ThSiO4 [I41/amd] by r²SCAN+rVV10 → mh* along the heaviest direction 3.60 m0, separation ΔE between the top valence band and the next lower band at the hole band edge 0.27 eV, minimum interband spacing to the next-higher band over near-edge electron states 0.15 eV, minimum splitting between the top two valence bands near the VBM 0.00 eV
IF5 [I4mm] by DFT (r2SCAN) (remark: or more) → mh* along the heaviest direction 50 m0
tetragonal LiYF4 by r²SCAN+rVV10 → mh* along the heaviest direction 14.02 m0, separation ΔE between the top valence band and the next lower band at the hole band edge 0.00 eV, minimum interband spacing to the next-higher band over near-edge electron states 0.02 eV, minimum splitting between the top two valence bands near the VBM 0.00 eV, energy of the lowest opposite-spin conduction state above the conduction band minimum 0.00 eV, depth of the highest opposite-spin valence state below the valence band maximum 0.00 eV